Simulation summary

| formula | space group | system | functional | remark | result |
|---|---|---|---|---|---|
| Sc₃RhGa₂ | P4/mmm | - | PET-OMAD-S (machine-learned potential) | - | elastic constant C44 64.74 GPa; Poisson's ratio (Hill average) 0.337 |
| SrMoNiP₂ | I-4m2 | (100) surface plane, 3.9 Å thick | r2SCAN | - | surface energy 1.22 J/m² |
| Heusler Co₂FeSi | - | point defect Mg(Si), 1/8 substitution | PBEsol+DMFT | - | largest lasting moment of a d shell in the paramagnet 2.550 μB; largest instantaneous moment of a d shell 2.755 μB |
| LaNi₄Si | Cmmm | point defect Zr(La), 1/6 substitution | r2SCAN | - | lattice constant a 5.141 Å; lattice constant b 8.166 Å; lattice constant c 3.957 Å; mean distance from the doped site to its 18 nearest neighbours 2.993 Å; change in volume per atom -2.038 % |
| PdCu₄ | C2/m | neutral point defect V(Pd), 30-atom simulation cell, Pd-rich chemical potentials | optPBE-vdW | doubtful: it includes the strain energy of another functional's geometry | formation energy 1.00 eV |
| CdHg₂STe₂ | Imm2 | (100) surface plane, 6.7 Å thick | r2SCAN | - | mean distance to the nearest neighbour 2.664 Å; distance between the film's outermost nuclei 5.117 Å; shortest distance between two atoms 2.496 Å |
| PdPtNi₄B₂ | Amm2 | - | PBEsol | - | longitudinal speed of sound in a polycrystal 5.258 km/s; transverse speed of sound in a polycrystal 2.158 km/s; elastic Debye temperature 335.1 K |
| Sr3Ta2TiO9 | P-3m1 | neutral Sr vacancy (site 1 of 2), 45-atom cell | HISS | - | density of states within about 0.4 eV of the Fermi level 0.184 states/eV per atom |
| In6ReSe7 | P1 | middle pair | HSE06 | doubtful: it includes the strain energy of another functional's geometry | interaction energy of the pair (negative for attraction) 0.029 eV |
| ordered InP₀.₅As₀.₅ | Pca2₁ | (100) surface plane, 7.3 Å thick | HSEsol | - | ionization potential 5.69 eV |
| HfTi₄NbN₆ | Pm | point defect Sn(Ti) (site 4 of 4), 1/8 substitution | r2SCAN | - | substitution energy 6.79 eV |
| CoPt₄Cu₇ | P2/m | - | PBEsol | - | net magnetic moment 0.22 μB per atom |
| Ti₂MnIr₂CuGa₂ | P-4m2 | point defect Zn(Ga), 1/8 substitution | r2SCAN | - | lattice constant a 4.225 Å; lattice constant c 6.096 Å; mean distance from the doped site to its 8 nearest neighbours 2.610 Å; change in volume per atom -0.089 % |
| HfZrTiS₃Se₃ | Cm | - | LC-ωPBE | - | calculated band gap 5.63 eV |
| Sc₄PdCu₂Ga | R-3m | (10-10) surface plane, 6.6 Å thick | r2SCAN | - | density of states within about 0.2 eV of the Fermi level 0.673 states/eV per atom |
| Sr₂SnS₃Se | Ama2 | neutral point defect Sn(Sr) (7-fold site), supercell of 28 atoms | LC-ωPBE | - | calculated widest gap near the Fermi level 7.684 eV; calculated gap between filled and empty levels 7.684 eV |
| Ti₄AlN₃ | P6₃/mmc | point defect Br(N) (site 2 of 2), x_Br = 4.17% | r2SCAN | doubtful: the moment doesn't fit the electron count, so bands are partly filled on this k-mesh | net spin moment of the cell 1.871 μB; largest spin moment on one atom 0.085 μB |
| ErAgW2O8 | C2/m | neutral O vacancy (site 1 of 5), 24-atom cell | r2SCAN | - | net spin moment of the cell 6 μB; largest spin moment on one atom 2.918 μB |
| PtNi₂Ga | I-4m2 | - | HSE06 | - | calculated band gap 0.00 eV |
| ZrVNi | Amm2 | neutral vanadium on the Ni site (next to 2 Ni, 4 V and 6 Zr), supercell of 36 atoms | HSE06 | - | density of states within about 0.4 eV of the Fermi level 0.795 states/eV per atom |
| Hf₃Zn₃N | Fd-3m | point defect Ta(Hf), 1/12 substitution | r2SCAN+SOC | doubtful: it includes the strain energy of another functional's geometry | substitution energy 0.62 eV |
| ordered Ga₀.₆₂₅Al₀.₃₇₅P | Pm | point defect Sn(P) (site 1 of 8), 1/16 substitution | r2SCAN+rVV10 | doubtful: the moment doesn't fit the electron count, so bands are partly filled on this k-mesh | net spin moment of the cell 0.556 μB; largest spin moment on one atom 0.102 μB |
| half-Heusler VRuSb | - | (110) surface plane, 10.6 Å thick | MACE-MPA-0+D3(BJ) (machine-learned potential) | - | surface energy 1.90 J/m² |
| Ag₂CdZn₃Ga₂S₈ | P1 | point defect Cl(S) (site 2 of 8), 1/16 substitution | r2SCAN | - | substitution energy 1.25 eV |
| IrCoZn₆ | Pmm2 | - | r2SCAN+rVV10 | - | density of states within about 0.4 eV of the Fermi level 0.409 states/eV per atom |
| SbVO₄ | P2₁/c | (001) surface plane, 5.2 Å thick | HSE06 | not the ground state; doubtful: this k-mesh is coarse for a metal | ionization potential 6.97 eV |
| Zr₂VS₄Te₂ | Cm | neutral point defect Liᵢ, supercell of 27 atoms | rVV10 | - | density of states within about 0.4 eV of the Fermi level 0.436 states/eV per atom; spin polarisation near the Fermi level 62.56 %; net spin moment of the cell 4.617 μB; largest spin moment on one atom 1.424 μB |
| RhAsS | P213 | (110) surface, 8.1 Å film | r2SCAN+D3(BJ)-ATM | - | electron affinity 4.46 eV |
| Y4Ga3Al | Pmm2 | neutral Xe interstitial, 32-atom cell, from the pure elements | HSE06 | doubtful: it includes the strain energy of another functional's geometry | formation energy 5.84 eV |
| InSbSeTe₂ | - | neutral point defect V(Se) in a sheet, supercell of 35 atoms | PBEsol | doubtful | ionization potential 4.89 eV |
| AuNiBi2 | P-3m1 | - | LDA | - | density of states within about 0.2 eV of the Fermi level 0.474 states/eV per atom; mean Fermi velocity 6.167 10⁵ m/s |
| HfZr₂S₃Te₃ | P1 | freestanding sheet, thickness of 2 layers | rVV10 | - | work function 5.16 eV |